Calculated properties

With r2SCAN+U, we obtain for Rb2NpCl8 (space group C2/m) an electrons per atom (filled shells, Rb 4p) of 6.0, a band centre from the valence band top (filled shells, Rb 4p) of -8.99 eV, an electrons per atom (filled shells, Np 6d) of 2.1, an electrons per atom (filled shells, Np 5f) of 3.8, a band centre from the valence band top (filled shells, Np 5f) of -0.76 eV and an electrons per atom (filled shells, Cl 3p) of 5.3. With r2SCAN meta-GGA, we obtain for CaGd4ON4 (space group I4/m, No. 87) a hole mass (in the ab plane) of 1.8 m_e and a hole mass (along c) of 0.17 m_e. Calculations on the lithium calcium neptunium fluoride Li2CaNpF8 (space group C2, No. 5) with r2SCAN+U yield an electrons per atom (filled shells, Np 6d) of 1.2, a band centre from the valence band top (filled shells, Np 6d) of -4.42 eV, an electrons per atom (filled shells, Np 5f) of 3.5, a band centre from the valence band top (filled shells, Np 5f) of -0.77 eV, an electrons per atom (filled shells, F 2p) of 5.6 and a band centre from the valence band top (filled shells, F 2p) of -3.33 eV. Calculations on the zinc gallium antimonide ZnGaSb2 (space group I-42d, No. 122) with r2SCAN+rVV10 yield a volume of 27.7 Å³ per atom. With r2SCAN meta-GGA, we obtain for the Ti-V-Mo compound Ti2VMo6 (space group C2/m, No. 12) a nearest neighbours (Mo–Mo) of 2.65 Å, a nearest neighbours (V–Mo) of 2.68 Å and a nearest neighbours (Ti–Mo) of 2.70 Å. With r2SCAN+U+rVV10, we obtain for the potassium vanadium bromide K4VBr6 (space group R-3c, No. 167) a mean Bader basin volume (K) of 21.5 Å³, a mean Bader basin volume (V) of 12.5 Å³ and a mean Bader basin volume (Br) of 39.9 Å³. With r2SCAN meta-GGA, we obtain for RbTe2O6 (space group Fd-3m, No. 227) an interband ε2 (3 eV) of 0.11 and an interband ε2 (5 eV) of 2.0. Calculations on the Y-Sc-Mg compound Y3Sc2Mg3 (space group Immm, No. 71) with r2SCAN meta-GGA yield a formation energy of -0.05 eV per atom.